- TaZr<sub>7</sub>C<sub>4</sub>N<sub>4</sub> (Pm), V<sub>C</sub><sup>0</sup> (site 3 of 4), 32-atom cell: hybrid DFT (HSE06) D(E) averaged from about 0.4 eV below to about 0.4 eV above E<sub>F</sub> 0.241 states/eV per atom
- Zr3Pt2AuAl3 (P-62m): DFT (PBEsol) D(E) averaged from about 0.2 eV below to about 0.2 eV above E<sub>F</sub> 0.513 states/eV per atom, Voigt–Reuss–Hill shear modulus 62.82 GPa, Young's modulus E in the Hill approximation 166.4 GPa, elastic constant C<sub>11</sub> 231.6 GPa, elastic constant C<sub>12</sub> 98.40 GPa, elastic constant C<sub>13</sub> 139.4 GPa
- MoLu<sub>2</sub>O<sub>6</sub>(101) slab (I-42m), 11.6 Å film: WC (remark: doubtful: it includes the strain energy of another functional's geometry) E<sub>surf</sub> 0.9 J/m^2
- Ga<sub>2</sub>GeTe(110) slab (I-42d), 8.4 Å film: DFT (r2SCAN) CBM depth below vacuum 4.0 eV
- Zn<sub>5</sub>MgS<sub>5</sub>Te (P3m1), V<sub>S</sub><sup>0</sup> (site 1 of 5), 48-atom cell, from the pure elements: PET-OMat-S (machine-learned potential) defect formation energy 3.8 eV
- AlRh<sub>2</sub>Ta (P4/mmm): BEEF-vdW D(E) averaged from about 0.2 eV below to about 0.2 eV above E<sub>F</sub> 0.516 states/eV per atom, average Fermi velocity 5.782 10⁵ m/s
- ordered Hf<sub>0.5</sub>Ti<sub>0.5</sub>O<sub>2</sub> (P-42<sub>1</sub>m): B3LYP theoretical maximum gap around the Fermi energy 4.134 eV, theoretical E<sub>LUMO</sub> − E<sub>HOMO</sub> 4.134 eV; vs measured: Hf0.5Ti0.5O2 (orthorhombic, Pbcn): optical gap 3.42 eV (nanostructure, nanocrystalline sputtered film, allowed indirect transition, optical transmission)
- Al<sub>5</sub>FeSc (P4/mmm), Sc<sub>Al</sub><sup>0</sup> (12-fold site), 28-atom cell: DFT (LDA) (remark: doubtful: the average over energy may be far from the value at the Fermi level itself, and can even change the other way) D(E) averaged from about 0.4 eV below to about 0.4 eV above E<sub>F</sub> 0.515 states/eV per atom
- Ge<sub>2</sub>N<sub>2</sub>O (Cmc2<sub>1</sub>), Br<sub>O</sub>, 25% Br: r2SCAN+D3(BJ)-ATM theoretical maximum gap around the Fermi energy 2.472 eV, theoretical E<sub>LUMO</sub> − E<sub>HOMO</sub> 0.000 eV
- NiPtSi (P4/nmm): optB88-vdW D(E) averaged from about 0.4 eV below to about 0.4 eV above E<sub>F</sub> 0.183 states/eV per atom
- AuYSi(10-10) slab (P-62m), 12.0 Å film: DFT (PBEsol) vacuum work function 3.0 eV
- SnRu<sub>5</sub>Ti<sub>4</sub>(101) slab (P4/mmm), 9.0 Å film: DFT (r2SCAN) E<sub>surf</sub> 2.8 J/m^2
- Rh<sub>6</sub>Ca<sub>2</sub>B (Fm-3m), V<sub>B</sub><sup>0</sup>, 36-atom cell: HISS D(E) averaged from about 0.4 eV below to about 0.4 eV above E<sub>F</sub> 0.407 states/eV per atom
- CaMg2Zn9 (C2/m): hybrid DFT (HSE06) D(E) averaged from about 0.4 eV below to about 0.4 eV above E<sub>F</sub> 0.245 states/eV per atom
- ZnFeTi<sub>4</sub>(110) slab (P4/mmm), 10.4 Å film: DFT (LDA) vacuum work function 4.3 eV
- ZrTa2MoS8 (Pmm2): HSE06+D3(BJ) total magnetic moment per atom 0.1 Bohr magnetons per atom
- Ni<sub>2</sub>PdPt<sub>3</sub>Fe<sub>6</sub> (P4/mmm): HISS D(E) averaged from about 0.4 eV below to about 0.4 eV above E<sub>F</sub> 0.355 states/eV per atom, electron spin polarization in an energy window around E<sub>F</sub> -43.39 %, largest atomic spin magnetic moment 3.419 μB
- magnesium heptaboride (C2/m), Cl<sub>B</sub> (site 1 of 5), 1 in 56: DFT (r2SCAN) (remark: doubtful: the result may have an error that comes from the set-up or the analysis) average bond length at the dopant site (6 nearest neighbors) 2.255 Å
- HgCu<sub>2</sub>SiS<sub>3</sub>Se(010) slab (Cm), 11.6 Å film: DFT (r2SCAN) E<sub>surf</sub> 0.5 J/m^2
- AlYCO(11-20) slab (P6<sub>3</sub>mc), 8.6 Å film: hybrid DFT (HSE06) theoretical bandgap energy 2.0 eV
- barium tungstate (P2<sub>1</sub>/m), Se<sub>O</sub> (site 2 of 3), 1 in 16: DFT (PBEsol) substitution energy E<sub>sub</sub> 3.3 eV
- Hg<sub>3</sub>SnSe<sub>4</sub>(110) slab (Pmn2<sub>1</sub>), 11.4 Å film: DFT (PBEsol) E<sub>surf</sub> 0.1 J/m^2
- HgCd<sub>2</sub>SeTe<sub>2</sub> (C2), P<sub>Te</sub>, 1 in 8: optPBE-vdW (remark: doubtful: it includes the strain energy of another functional's geometry) substitution energy E<sub>sub</sub> 1.3 eV
- Nb<sub>5</sub>Se<sub>4</sub> (I4/m), Mo<sub>Nb</sub> (7-fold site), 1 in 15: SevenNet-l3i5 (machine-learned potential) substitution energy E<sub>sub</sub> 0.5 eV